Simulation summary

(100)-oriented SnBi surface (No. 119), 15.5 Å thin film
functional: PBE
work function Φ: 4.06 eV

(101)-oriented SrCo2As2 surface (No. 139), 7.5 Å thin film
functional: AM05
work function Φ: 3.77 eV

PdTa2S3Se3, P substituting for Se (site 1 of 3) in a sheet, 1 in 9
functional: PBE
work function Φ: 5.45 eV

Ag2In3 (P-3m1), (0001) surface, 5.8 Å film
functional: r²SCAN
remark: doubtful
work function Φ: 4.12 eV